Simulation summary

DFT (r2SCAN) predicts that Mn3Ga (I4/mmm, No. 139) has a gallium electric field gradient (Vzz) of -0.54 ×10²¹ V/m², a Ga-site field-gradient asymmetry parameter of 0.00, an absolute value of eQV_zz/h at the gallium nucleus of 2.21 MHz and a highest ν_NQR(Ga) of 1.11 MHz. r2SCAN+rVV10 gives C28H28N2O8 (P-1, No. 2) a mean atomic volume of 9.2 A^3/atom. DFT (r2SCAN) gives NaAgZnCl4 (Imma) a Zn–Cl nearest-neighbor distance of 2.29 Å, an Ag–Cl nearest-neighbor distance of 2.73 Å and a Na–Cl nearest-neighbor distance of 2.76 Å. r2SCAN+rVV10 gives C14H17BrN2 (P21, No. 4) a bromine electric field gradient (Vzz) of 5.76 ×10²¹ V/m², a Br-site field-gradient asymmetry parameter of 0.19, an absolute value of eQV_zz/h at the bromine nucleus of 43.0 MHz and a highest ν_NQR(Br) of 21.6 MHz. hybrid DFT (HSE06) predicts that BiCrPaO5 (C2/c) has a calculated band-gap energy of 0.89 eV. r2SCAN+rVV10 gives K3Pm2DySe6 (C2/m, No. 12) an energy separation ΔE to the next valence band of 0.00 eV. DFT (r2SCAN) predicts that Ag2MnInS4 (I-4, No. 82) has a silver 4d occupation number per atom of 9.7, an occupied Ag 4d band center relative to the Fermi level of -3.32 eV, a manganese 3d occupation number per atom of 5.3, an occupied Mn 3d band center relative to the Fermi level of -2.79 eV, an indium 5s occupation number per atom of 1.0 and an occupied In 5s band center relative to the Fermi level of -6.91 eV. DFT (r2SCAN) gives TbAu2In (Fm-3m) a real part of the dielectric function at 633 nm of -18 and an ε″(633 nm) of 11. r2SCAN+U shifted to the HSE06 gap predicts that NiCo2F6 (P42/mnm, No. 136) has an energy at which direct absorption first reaches 1 per micrometre of 5.49 eV, a calculated absorption edge offset above Eg of 0.38 eV, an energy at which direct absorption first reaches 10 per micrometre of 6.49 eV, an optical absorption coefficient for vertical transitions at a wavelength of 589 nm of 0.00 per μm and a maximum theoretical PV efficiency for a 0.5-micrometer-thick absorber (direct absorption only) of 0.0 %. DFT (r2SCAN) gives Pd2InAl (P4/mmm, No. 123) a G-modulus of 47.2 GPa, an elastic modulus (E) of 128 GPa, a Poisson's coefficient ν of 0.35, a density ρ of 9.30 g/cm3, a bulk modulus (K) of 146 GPa and an elastic anisotropy (universal index) of 0.43. DFT (r2SCAN) predicts that La3Au2Ge2 (C2/m, No. 12) has an interband part of Im ε(ω) at a photon energy of 3 eV of 11 and an interband part of Im ε(ω) at a photon energy of 5 eV of 8.6. hybrid DFT (HSE06) predicts that Ca2Pt8Si (Amm2, No. 38) has a calculated band-gap energy of 0.00 eV. DFT (r2SCAN) predicts that VPd6Au (P4/mmm, No. 123) has a mean atomic volume of 15.0 A^3/atom. r2SCAN+rVV10 predicts that RbLuGeS3 (P21/m, No. 11) has an energy separation ΔE to the next valence band of 0.74 eV. DFT (r2SCAN) predicts that VFe14Zn (Cmmm, No. 65) has a formation energy per atom of -0.03 eV per atom. DFT (r2SCAN) predicts that Cs2GeW3O12 (C2, No. 5) has an electron effective mass me* at 21° from the (001) normal of 2.6 m_e and an electron m* (∥ b) of 3.0 m_e.